Calculated properties

Al7NP6 in I-4m2, tetragonal by DFT (r2SCAN) → density ρ 2.474 g/cm3, mean nearest-neighbor separation 2.282 Å, a-axis lattice constant 3.771 Å, cell length c 36.69 Å, average of the 4 shortest interatomic distances from the Al site 2.303 Å
Fe5Al3 in Im-3m, cubic, (001) plane strained biaxially by -1% by DFT (PBEsol) → density ρ 6.762 g/cm3, mean nearest-neighbor separation 2.431 Å, minimum distance from Al to its nearest neighbors 2.431 Å, d_max from Al to its first coordination shell 2.431 Å, lattice strain perpendicular to the (001) planes 1.027 %
Eu4GeSTe4 in I4mm by DFT (PBEsol) → density ρ 6.793 g/cm3, mean nearest-neighbor separation 2.970 Å, a-axis lattice constant 4.385 Å, cell length c 31.10 Å, average of the 6 shortest interatomic distances from the Eu site 3.116 Å
Ir2Ga5 in C2/c, monoclinic by DFT (r2SCAN) → density ρ 10.73 g/cm3, mean nearest-neighbor separation 2.510 Å, a-axis lattice constant 13.12 Å, cell length b 4.777 Å, cell length c 7.463 Å, interaxial angle β in the conventional cell 104.1 degrees
W2TiMoS8 in Pmm2, orthorhombic by r2SCAN+rVV10 → density ρ 5.803 g/cm3, mean nearest-neighbor separation 2.405 Å, a-axis lattice constant 3.200 Å, cell length b 12.29 Å, cell length c 5.590 Å, average of the 3 shortest interatomic distances from the S site 2.413 Å
Zn5HgS4Se2 in P3m1, trigonal by hybrid DFT (HSE06) → density ρ 5.121 g/cm3, mean nearest-neighbor separation 2.382 Å, a-axis lattice constant 3.952 Å, cell length c 19.51 Å, average of the 4 shortest interatomic distances from the Zn site 2.404 Å
Y2TiIrSi2 in P-4m2 by DFT (r2SCAN) → density ρ 6.764 g/cm3, mean nearest-neighbor separation 2.696 Å, a-axis lattice constant 3.991 Å, average of the 8 shortest interatomic distances from the Ir site 2.694 Å
Na2CuBr4 in Cmmm, orthorhombic by DFT (r2SCAN) → density ρ 3.685 g/cm3, mean nearest-neighbor separation 2.646 Å, a-axis lattice constant 8.508 Å, cell length b 11.32 Å, cell length c 4.015 Å, average of the 6 shortest interatomic distances from the Cu site 2.642 Å
Nb2HfTaC2N2 in C2/m, monoclinic by DFT (r2SCAN) → density ρ 11.04 g/cm3, mean nearest-neighbor separation 2.214 Å, a-axis lattice constant 10.52 Å, cell length b 3.157 Å, cell length c 11.00 Å, interaxial angle β in the conventional cell 100.4 degrees
HgF in I4/mmm by HSE06+D3 → density ρ 9.496 g/cm3, mean nearest-neighbor separation 2.143 Å, a-axis lattice constant 3.745 Å, cell length c 10.96 Å, mean distance between the F site and its first-shell neighbors 2.143 Å; vs observed: density 8.73 g/cm³ (given as specific gravity), a = 3.673, c = 10.884 Å
Sc2PdPt in P4/mmm, tetragonal by DFT (r2SCAN) → density ρ 9.105 g/cm3, mean nearest-neighbor separation 2.848 Å, average of the 14 shortest interatomic distances from the Pt site 3.035 Å
C6H18Si2S in C2/c, monoclinic by HSE06+D3 → density ρ 1.088 g/cm3, mean nearest-neighbor separation 1.188 Å, a-axis lattice constant 8.933 Å, cell length b 10.84 Å, cell length c 11.48 Å, interaxial angle β in the conventional cell 101.6 degrees
Sc2InO in R-3m by DFT (r2SCAN) → density ρ 5.468 g/cm3, mean nearest-neighbor separation 2.442 Å, a-axis lattice constant 3.276 Å, cell length c 21.64 Å, average of the 6 shortest interatomic distances from the O site 2.233 Å
CuPdAgIn in Pmm2, orthorhombic by DFT (PBEsol) → density ρ 10.40 g/cm3, mean nearest-neighbor separation 2.738 Å, a-axis lattice constant 4.534 Å, cell length b 5.811 Å, cell length c 4.760 Å, average of the 12 shortest interatomic distances from the Pd site 2.806 Å
Mn2S3 in R-3c by DFT (PBEsol) → density ρ 4.749 g/cm3, mean nearest-neighbor separation 2.269 Å, a-axis lattice constant 5.674 Å, cell length c 15.51 Å, average of the 4 shortest interatomic distances from the S site 2.283 Å
LaNi7O12 in Im-3, cubic by DFT (r2SCAN) → density ρ 6.574 g/cm3, mean nearest-neighbor separation 1.911 Å, a-axis lattice constant 7.209 Å, average of the 12 shortest interatomic distances from the La site 2.599 Å